DFT results

With ωB97M-V//ωB97X-D3(BJ), we obtain for the gas-phase dissociation VO(NH2)2⁺ → VO(NH2) + NH2⁺ (remark: not checked against measurements; unsure, as CCSD(T) disagrees) a 0 K dissociation energy of 7.04 eV.
With ωB97M-V//ωB97X-D3(BJ), we obtain for formation of the SiF₃⁻ product ion from gas-phase SiF₃(O₂CH)⁻ by O₂CH loss (remark: not checked against measurements) a 0 K dissociation energy of 3.42 eV.